* initially bare β-Si3N4(10-10), after replacing 6.0 N per nm² by 3 F each, reaction N(surface) + 3/2 F2(g) → 3 F(surface) + 1/2 N2(g), 1.32 nm² cell: rev-vdW-DF2//r2SCAN+rVV10 (remark: not checked against measurements; a rebuilt layer, which a real surface needn't reach) integral reaction energy at this coverage, averaged from zero coverage -12.01 eV
* Cl-covered Pt(111) at a coverage of 3.7 Cl atoms/nm², starting from the clean surface, reaction 1/2 Cl2(g) → Cl(surface), 0.80 nm² cell: rev-vdW-DF2//r2SCAN+rVV10 (remark: r2SCAN+rVV10 missed its lab check; r2SCAN+rVV10's magnetism here may be an artefact) integral reaction energy at this coverage, averaged from zero coverage -1.40 eV, mean energy change of the reaction on going from 1.2 nm⁻² to this coverage -1.38 eV
* initially clean m-ZrO2(-111) after O → 2 Cl exchange at 1.5 O sites per nm², reaction O(surface) + 2 HCl(g) → 2 Cl(surface) + H2O(g), 1.33 nm² cell: RPBE//r2SCAN+rVV10 (remark: not checked against measurements) integral reaction energy at this coverage, averaged from zero coverage -1.26 eV, mean energy change of the reaction on going from 0.8 nm⁻² to this coverage -1.15 eV
* initially clean wurtzite ZnO (10-10) with 1.5 O per nm² replaced by Cl at 2 Cl per O, reaction O(surface) + 2 HCl(g) → 2 Cl(surface) + H2O(g), 1.34 nm² cell: RPBE//r2SCAN+rVV10 (remark: not checked against measurements) integral reaction energy at this coverage, averaged from zero coverage -1.82 eV, mean energy change of the reaction on going from 0.7 nm⁻² to this coverage -1.78 eV
* F-covered Cu(111) at a coverage of 18.2 F atoms/nm², starting from the clean surface, reaction HF(g) → F(surface) + 1/2 H2(g), 0.66 nm² cell: rev-vdW-DF2//r2SCAN+rVV10 (remark: r2SCAN+rVV10 missed its lab check; a rebuilt layer, which a real surface needn't reach) integral reaction energy at this coverage, averaged from zero coverage 0.19 eV
* Cl/AlN(10-10) with 4.3 Cl atoms nm⁻² adsorbed on the originally clean surface, reaction 1/2 Cl2(g) → Cl(surface), 0.93 nm² cell: HSE06//r2SCAN+rVV10 (remark: not checked against measurements; a rebuilt layer, which a real surface needn't reach) integral reaction energy at this coverage, averaged from zero coverage -1.86 eV, mean energy change of the reaction on going from 2.2 nm⁻² to this coverage -2.10 eV
* initially bare Rh(100), after adsorbing 10.5 O per nm², reaction H2O(g) → O(surface) + H2(g), 1.15 nm² cell: rev-vdW-DF2//r2SCAN+rVV10 (remark: r2SCAN+rVV10 missed its lab check; a rebuilt layer, which a real surface needn't reach) integral reaction energy at this coverage, averaged from zero coverage 0.60 eV
* amorphous HfO2 with 6.7 × 10¹⁴ OH cm⁻² originally, after conversion of 6.7 × 10¹⁴ cm⁻² of them to Br, reaction OH(surface) + 1/2 Br2(g) → Br(surface) + 1/2 O2(g) + 1/2 H2(g), 1.20 nm² cell: RPBE//r2SCAN+rVV10 (remark: not checked against measurements; a rebuilt layer, which a real surface needn't reach; one patch of a glass that a learned potential made) integral reaction energy at this coverage, averaged from zero coverage 1.81 eV
* Si(100)-(2×1), with one H on each dimer atom, after replacing 5.1 H per nm² by I, reaction H(surface) + 1/2 I2(g) → I(surface) + 1/2 H2(g), 1.18 nm² cell: rev-vdW-DF2//r2SCAN+rVV10 (remark: r2SCAN+rVV10 missed its lab check on metals) integral reaction energy at this coverage, averaged from zero coverage -0.90 eV
* initially bare Si0.5Ge0.5(100), with buckled dimers (p(2×2)), after adsorbing 1.6 F per nm², reaction 1/2 F2(g) → F(surface), 1.23 nm² cell: r2SCAN+rVV10 (remark: this method missed its lab check on metals; one random arrangement of the alloy) integral reaction energy at this coverage, averaged from zero coverage -4.62 eV
* initially bare rutile TiO2(110), after replacing 2.6 O per nm² by 2 Cl each, reaction O(surface) + 2 HCl(g) → 2 Cl(surface) + H2O(g), 1.15 nm² cell: rev-vdW-DF2//r2SCAN+rVV10 (remark: not checked against measurements; a rebuilt layer, which a real surface needn't reach; sensitive to the slab's thickness) integral reaction energy at this coverage, averaged from zero coverage -0.95 eV, mean energy change of the reaction on going from 1.7 nm⁻² to this coverage -0.64 eV
* S-covered Ir(111) at a coverage of 15.7 S atoms/nm², starting from the clean surface, reaction H2S(g) → S(surface) + H2(g), 0.76 nm² cell: rev-vdW-DF2//r2SCAN+rVV10 (remark: r2SCAN+rVV10 missed its lab check; a rebuilt layer, which a real surface needn't reach) integral reaction energy at this coverage, averaged from zero coverage -0.72 eV
* H-covered Ni(100) at a coverage of 1.0 H atoms/nm², starting from the clean surface, reaction H(g) → H(surface), 0.96 nm² cell: r2SCAN+rVV10 (remark: this method missed its lab check) integral reaction energy at this coverage, averaged from zero coverage -2.95 eV
* H-covered amorphous InGaZnO4 (5.2 H/nm², initially bare), reaction H(g) → H(surface), 1.16 nm² cell: rev-vdW-DF2//r2SCAN+rVV10 (remark: not checked against measurements; a rebuilt layer, which a real surface needn't reach; one patch of a glass that a learned potential made) integral reaction energy at this coverage, averaged from zero coverage -3.01 eV
* H-covered Al(100) at a coverage of 0.8 H atoms/nm², starting from the clean surface, reaction 1/2 H2(g) → H(surface), 1.27 nm² cell: RPBE//r2SCAN+rVV10 (remark: r2SCAN+rVV10 missed its lab check) integral reaction energy at this coverage, averaged from zero coverage 0.21 eV
* clean p(2×2)-reconstructed Ge(100) surface with asymmetric (buckled) dimers after uptake of 6.3 HCl/nm², reaction HCl(g) → HCl(surface, split or whole), 1.28 nm² cell: rev-vdW-DF2//r2SCAN+rVV10 (remark: r2SCAN+rVV10 missed its lab check on metals; a rebuilt layer, which a real surface needn't reach) integral reaction energy at this coverage, averaged from zero coverage -0.95 eV, mean energy change of the reaction on going from 4.7 nm⁻² to this coverage -0.20 eV
* bixbyite-type Y2O3(111) with 6.2 HF per nm² adsorbed on the clean surface, reaction HF(g) → HF(surface, split or whole), 1.94 nm² cell: rev-vdW-DF2//r2SCAN+rVV10 (remark: not checked against measurements; a rebuilt layer, which a real surface needn't reach) integral reaction energy at this coverage, averaged from zero coverage -2.15 eV, mean energy change of the reaction on going from 4.6 nm⁻² to this coverage -1.66 eV
* molybdenum (110) surface with a half-monolayer (2×1) oxygen overlayer in threefold hollow sites, after adsorption of 10.7 fluorine atoms per square nanometer, reaction HF(g) → F(surface) + 1/2 H2(g), 1.12 nm² cell: RPBE//r2SCAN+rVV10 (remark: r2SCAN+rVV10 missed its lab check; a rebuilt layer, which a real surface needn't reach) integral reaction energy at this coverage, averaged from zero coverage -0.32 eV
* H/NiAl(110) with 13.0 H atoms nm⁻² adsorbed on the originally clean surface, reaction H(g) → H(surface), 0.92 nm² cell: rev-vdW-DF2//r2SCAN+rVV10 (remark: r2SCAN+rVV10 missed its lab check) integral reaction energy at this coverage, averaged from zero coverage -2.59 eV
* initially bare bixbyite In2O3(111), after replacing 6.8 O per nm² by 2 Br each, reaction O(surface) + 2 HBr(g) → 2 Br(surface) + H2O(g), 1.78 nm² cell: r2SCAN+rVV10 (remark: not checked against measurements; a rebuilt layer, which a real surface needn't reach) integral reaction energy at this coverage, averaged from zero coverage -1.83 eV, mean energy change of the reaction on going from 5.1 nm⁻² to this coverage -1.00 eV
* surface obtained from hydroxylated MgO(111) (13.1 bridging OH per nm²) by 1.1 OH-to-Cl substitutions per nm², reaction OH(surface) + HCl(g) → Cl(surface) + H2O(g), 0.92 nm² cell: HSE06//r2SCAN+rVV10 (remark: not checked against measurements) integral reaction energy at this coverage, averaged from zero coverage -0.41 eV
* hydroxylated β-Ga2O3(010) (initially 5.8 terminal and 5.8 bridging OH/nm²) with 2.9 OH/nm² replaced by Cl, reaction OH(surface) + HCl(g) → Cl(surface) + H2O(g), 1.37 nm² cell: r2SCAN+rVV10 (remark: not checked against measurements) integral reaction energy at this coverage, averaged from zero coverage -0.58 eV, mean energy change of the reaction on going from 0.7 nm⁻² to this coverage -0.58 eV
* Cl-covered Ag(111) at a coverage of 3.5 Cl atoms/nm², starting from the clean surface, reaction Cl(g) → Cl(surface), 0.86 nm² cell: RPBE//r2SCAN+rVV10 (remark: r2SCAN+rVV10 missed its lab check) integral reaction energy at this coverage, averaged from zero coverage -2.54 eV
* hydroxylated hexagonal La2O3(0001) (rearranged, surface OH) with 0.8 HF/nm² adsorbed, reaction HF(g) → HF(surface, split or whole), 1.20 nm² cell: HSE06//r2SCAN+rVV10 (remark: not checked against measurements; a rebuilt layer, which a real surface needn't reach) integral reaction energy at this coverage, averaged from zero coverage -1.85 eV
* HBr/InP(110) (6.1 molecules nm⁻² adsorbed on the clean surface), reaction HBr(g) → HBr(surface, split or whole), 1.47 nm² cell: (RPA+rSE)@PBEsol//r2SCAN+rVV10 (remark: r2SCAN+rVV10 missed its lab check on metals; a rebuilt layer, which a real surface needn't reach) integral reaction energy at this coverage, averaged from zero coverage -1.47 eV
* initially bare Ru(0001), after adsorbing 4.0 H per nm², reaction 1/2 H2(g) → H(surface), 0.76 nm² cell: rev-vdW-DF2//r2SCAN+rVV10 (remark: r2SCAN+rVV10 missed its lab check) integral reaction energy at this coverage, averaged from zero coverage -0.61 eV, mean energy change of the reaction on going from 1.3 nm⁻² to this coverage -0.62 eV
* initially bare CoSi2(111), ending in a Si-Co-Si trilayer, after adsorbing 16.4 F per nm², reaction HF(g) → F(surface) + 1/2 H2(g), 1.10 nm² cell: r2SCAN+rVV10 (remark: not checked against measurements; a rebuilt layer, which a real surface needn't reach; r2SCAN+rVV10's magnetism here may be an artefact) integral reaction energy at this coverage, averaged from zero coverage -1.38 eV
* H/RuAl(110) with 1.0 H atoms nm⁻² adsorbed on the originally clean surface, reaction H(g) → H(surface), 1.00 nm² cell: rev-vdW-DF2//r2SCAN+rVV10 (remark: r2SCAN+rVV10 missed its lab check; r2SCAN+rVV10's magnetism here may be an artefact) integral reaction energy at this coverage, averaged from zero coverage -3.07 eV
* initially bare α-quartz SiO2(0001), closed by siloxane bridges, after replacing 7.0 O per nm² by 2 F each, reaction O(surface) + F2(g) → 2 F(surface) + 1/2 O2(g), 1.44 nm² cell: rev-vdW-DF2//r2SCAN+rVV10 (remark: not checked against measurements; a rebuilt layer, which a real surface needn't reach) integral reaction energy at this coverage, averaged from zero coverage -4.30 eV